First-principles data

SiH2Cl2* → SiHCl2* + H* on Cl-precovered Co/Si-terminated CoSi(100) (8.5 Cl/nm²), 1.17 nm² cell / optB88-vdW//rev-vdW-DF2 (remark: the same calculation in rev-vdW-DF2 missed its lab check on clean surfaces' barriers; the surface itself rearranges; getting through the layer probably has a higher barrier; the top lies below the separated reactants or products) / reverse reaction barrier with respect to separately adsorbed products -0.04 eV
reaction CpH* → (Cp)* + H* on Ni-terminated δ-Ni2Si(100) (axes b < a < c) precovered with 15.3 Si per nm², 1.05 nm² cell / r²SCAN+rVV10//rev-vdW-DF2 (remark: the same calculation in rev-vdW-DF2 missed its lab check on clean surfaces' barriers; the surface itself rearranges) / reverse reaction barrier with respect to separately adsorbed products 0.93 eV
SiH2I2* → SiH2I* + I* on Si-terminated C54-TiSi2(111) with preadsorbed N(CH3)2 at 3.7 nm⁻², 1.36 nm² cell / rev-vdW-DF2 (remark: this method missed its lab check on clean surfaces' barriers; the layer rearranges into a higher form than its reference, and a lower one may exist) / reverse reaction barrier with respect to separately adsorbed products 1.10 eV
elementary step SiF4* → SiF3* + F* on the Si-terminated (110) surface of Mo3Si at a preadsorbed Si coverage of 14.8 nm⁻², 1.35 nm² cell / rev-vdW-DF2 (remark: this method missed its lab check on clean surfaces' barriers; the surface itself rearranges; the layer rearranges into a higher form than its reference, and a lower one may exist; an adsorbed state may be short-lived; the layer has a lower arrangement that the search missed) / reverse reaction barrier with respect to separately adsorbed products 1.52 eV
the reaction SiH2I2* → SiHI2* + H* on Si-terminated tetragonal MoSi2(112) precovered with 1.8 C6H6 per nm², 1.65 nm² cell / optB88-vdW//rev-vdW-DF2 (remark: the same calculation in rev-vdW-DF2 missed its lab check on clean surfaces' barriers; an adsorbed state may be short-lived) / reverse reaction barrier with respect to separately adsorbed products 1.27 eV
the reaction NiCl2* + Si* → NiCl* + SiCl* on Si-terminated NiSi2(111) precovered with 15.6 Si per nm², 1.15 nm² cell / rev-vdW-DF2 (remark: this method missed its lab check on clean surfaces' barriers; an adsorbed state may be short-lived; the surface itself rearranges; a lower path, on which other bonds change too, may exist; the path may rise further; only an estimate, as no saddle converged) / reverse reaction barrier with respect to separately adsorbed products 0.97 eV
the reaction SiH2Cl2* → SiH2Cl* + Cl* on Si-terminated tetragonal WSi2(112) precovered with 14.5 Si per nm², 1.24 nm² cell / RPBE//rev-vdW-DF2 (remark: the surface itself rearranges; the layer rearranges into a lower form than its reference; the search may have missed a lower arrangement of the layer) / reverse reaction barrier with respect to separately adsorbed products 1.83 eV
decomposition of adsorbed CH3OH to adsorbed CH3 and adsorbed OH on Ir(111) with 9.7 preadsorbed O atoms per nm², 1.03 nm² cell / RPBE//rev-vdW-DF2 (remark: the layer rearranges into a higher form than its reference, and a lower one may exist; the barrier may be too high, as the path starts above the reactants' lowest state; the search may have missed a lower arrangement of the layer) / reverse reaction barrier with respect to separately adsorbed products 1.60 eV
reaction HCOOH* → HCO* + OH* on Ru(0001) precovered with 2.9 tmm per nm², 1.02 nm² cell, tmm: trimethylenemethane / r²SCAN+rVV10//rev-vdW-DF2 (remark: the same calculation in rev-vdW-DF2 missed its lab check on clean surfaces' barriers; an adsorbed state may be short-lived) / reverse reaction barrier with respect to separately adsorbed products 0.51 eV
surface Si3H8 splitting into SiH3SiH2 and SiH3, all adsorbed, on Ru/Si-terminated CsCl-type RuSi(110) precovered with 14.4 Si per nm², 0.97 nm² cell / rev-vdW-DF2 (remark: this method missed its lab check on clean surfaces' barriers; the surface itself rearranges) / reverse reaction barrier with respect to separately adsorbed products 1.63 eV
the reaction SiH3Cl* → SiH2Cl* + H* on Si-terminated IrSi(011) (axes b < a < c) precovered with 8.9 Cl per nm², 1.57 nm² cell / RPBE//rev-vdW-DF2 (remark: the layer rearranges into a higher form than its reference, and a lower one may exist; the saddle has no imaginary mode on a rigid slab; DFT didn't follow the whole path) / reverse reaction barrier with respect to separately adsorbed products 1.48 eV
decomposition of SiHCl3* to SiHCl2* + Cl* over silicon-terminated TaSi2(10-12) with preadsorbed iodine (6.5 atoms/nm²), 1.53 nm² cell / RPBE//rev-vdW-DF2 (remark: the surface itself rearranges; the layer rearranges into a higher form than its reference, and a lower one may exist; an adsorbed state may be short-lived; the search may have missed a lower arrangement of the layer) / reverse reaction barrier with respect to separately adsorbed products 1.50 eV
the reaction SiH2I2* → SiHI2* + H* on Si-terminated NbSi2(10-12) precovered with 13.7 Si per nm², 1.53 nm² cell / RPBE//rev-vdW-DF2 (remark: the layer has a lower arrangement that the search missed) / reverse reaction barrier with respect to separately adsorbed products 1.44 eV / saddle-point energy with respect to the gaseous reactant 0.91 eV
HCOOH* → HCO* + OH* on CH2CHCH2/Rh(211) (CH2CHCH2 precoverage = 2.8 nm⁻²), 1.07 nm² cell / rev-vdW-DF2 (remark: this method missed its lab check on clean surfaces' barriers; an adsorbed state may be short-lived; the layer rearranges into a higher form than its reference, and a lower one may exist) / reverse reaction barrier with respect to separately adsorbed products 0.94 eV
HI* dissociation into H* and I* on (CH3)3CN-covered Mo(110) ((CH3)3CN coverage 2.9 nm⁻²), 1.75 nm² cell / RPBE//rev-vdW-DF2 (remark: the saddle is mainly another motion than the bond's breaking) / reverse reaction barrier with respect to separately adsorbed products 2.61 eV
HCl* → Cl* + H* on Al-terminated RuAl(100) with 5.6 Cl/nm² preadsorbed, 1.07 nm² cell / rev-vdW-DF2 (remark: this method missed its lab check on clean surfaces' barriers; the search may have missed a lower arrangement of the layer) / reverse reaction barrier with respect to separately adsorbed products 1.41 eV
surface reaction Pt(PF3)* ⟶ Pt* + PF3* over Si-terminated PtSi (011) (b < a < c) bearing 10.1 Si per nm² of precoverage, 1.58 nm² cell / rev-vdW-DF2 (remark: this method missed its lab check on clean surfaces' barriers; the surface itself rearranges; the saddle has no imaginary mode on a rigid slab) / reverse reaction barrier with respect to separately adsorbed products 0.61 eV
reaction Rh(Me-amd)(CO)* → Rh(Me-amd)* + CO* on Si-terminated MnP-type RhSi(011) (axes b < a < c) precovered with 15.2 Si per nm², 1.58 nm² cell, Me-amd: N,N'-dimethylacetamidinate / optB88-vdW//rev-vdW-DF2 (remark: the same calculation in rev-vdW-DF2 missed its lab check on clean surfaces' barriers; the surface itself rearranges; the barrier may be far too high, as the path may not begin at the reactant's lowest pose) / reverse reaction barrier with respect to separately adsorbed products 0.34 eV
the reaction SiHCl3* → SiHCl2* + Cl* on Ni/Si-terminated NiSi(111) precovered with 6.9 Cl per nm², 1.16 nm² cell / RPBE//rev-vdW-DF2 (remark: the layer rearranges into a higher form than its reference, and a lower one may exist) / reverse reaction barrier with respect to separately adsorbed products 1.50 eV / saddle-point energy with respect to the gaseous reactant 3.06 eV
SiH3Cl* → SiH2Cl* + H* on the Si-terminated CoSi2(111) surface with 6.3 CH2CHCH2/nm² preadsorbed, 1.12 nm² cell / RPBE//rev-vdW-DF2 (remark: the surface itself rearranges; the layer rearranges into a higher form than its reference, and a lower one may exist; the barrier may be too high, as the path starts above the reactants' lowest state; the search may have missed a lower arrangement of the layer; a lower path may have been missed; DFT didn't follow the whole path) / reverse reaction barrier with respect to separately adsorbed products 1.56 eV